{"compound": "KTlW2O8", "space_group": "C2/c", "method": "r²SCAN", "tungsten electric field gradient (V_zz) [×10²¹ V/m²]": 20.1, "W-site field-gradient asymmetry parameter": 0.76}
{"compound": "Ag4AuAl", "space_group": "Cmmm", "method": "r²SCAN", "reflectance at a wavelength of 450 nm [%]": 61, "reflectance at a wavelength of 550 nm [%]": 81, "reflectance at a wavelength of 633 nm [%]": 87, "reflectance at a wavelength of 650 nm [%]": 88}
{"compound": "Ra3Zr2S7", "space_group": "I4/mmm", "method": "r2SCAN+rVV10", "in-plane (ab) hole effective mass [mₑ]": 1.9, "c-axis hole effective mass [mₑ]": 1.2}
{"compound": "Hf2Ni2Cu", "space_group": "P4/mbm", "method": "r²SCAN", "mean imaginary dielectric constant ε₂ due to interband transitions at wavelengths of 800 to 2500 nm": 39}
{"compound": "Y5Zn2Ga", "space_group": "I4/mcm", "method": "r²SCAN", "μ_0M [T]": 0.022, "spin polarisation at the Fermi level [%]": 7}
{"compound": "TaAu8", "space_group": "I4/mmm", "method": "r²SCAN", "shortest Ta–Au bond length [Å]": 2.84, "shortest Au–Au distance [Å]": 2.86}
{"compound": "SrY5Te6", "space_group": "C2/m", "method": "r2SCAN+rVV10", "Sr-4d N(E_F) per eV per Sr atom": 0.33, "Y-4d N(E_F) per eV per Y atom": 0.87, "Te-5s N(E_F) per eV per Te atom": 0.007, "Te-5p N(E_F) per eV per Te atom": 0.069}
{"compound": "NaAuH2", "space_group": "R-3m", "method": "r²SCAN", "electron effective mass [mₑ]": 0.29}